Calculated properties

Y2Cr2C3 (C2/m) by OFR2 -> density of states within about 0.4 eV of the Fermi energy 0.615 states/eV per atom
CaAg2Cu9 (C2/m), neutral Cu vacancy (site 3 of 3), 36-atom cell by DFT-r2SCAN -> density of states within about 0.4 eV of the Fermi energy 0.317 states/eV per atom
Si3Te4 (C2/m) by DFT-r2SCAN -> density of states within about 0.4 eV of the Fermi energy 0.310 states/eV per atom
Ag2P2O7 (C2/m) by BLYP -> density of states within about 0.4 eV of the Fermi energy 0.316 states/eV per atom
Ni8YMg3 (R3m), Ca-on-Mg substitution (next to 4 Mg and 12 Ni), 1 out of 12 by DFT-r2SCAN -> density of states within about 0.4 eV of the Fermi energy 0.879 states/eV per atom
Pt8Y3Ca (P3m1), Cu-on-Pt substitution (site 2 of 4), 1 out of 24 by DFT-HSE06 -> density of states within about 0.4 eV of the Fermi energy 0.433 states/eV per atom
PtSeTe (P3m1), neutral Se vacancy (site 2 of 4), 36-site supercell by rVV10 -> density of states within about 0.4 eV of the Fermi energy 0.431 states/eV per atom
Sn3Pd2 (P63/mmc), Ag-on-Pd substitution, 1 out of 12 by mBEEF -> density of states within about 0.4 eV of the Fermi energy 0.340 states/eV per atom
AuRh2Sc5 (Fmmm), neutral Au vacancy, 32-site supercell by DFT-PBEsol -> density of states within about 0.4 eV of the Fermi energy 0.984 states/eV per atom
Rh6WV (P-6m2) by rev-vdW-DF2 -> density of states within about 0.4 eV of the Fermi energy 0.689 states/eV per atom
Y2V2O7 (Fd-3m) by DFT-r2SCAN (remark: doubtful: the average over energy may be far from the value at the Fermi level itself, and can even change the other way) -> density of states within about 0.4 eV of the Fermi energy 0.229 states/eV per atom
CrTi4CN4 (C2/m), neutral Ti vacancy (next to 2 C and 4 N), 30-site supercell by DFT-PBEsol (remark: not the ground state; doubtful: the average over energy may be far from the value at the Fermi level itself, and can even change the other way) -> density of states within about 0.4 eV of the Fermi energy 0.308 states/eV per atom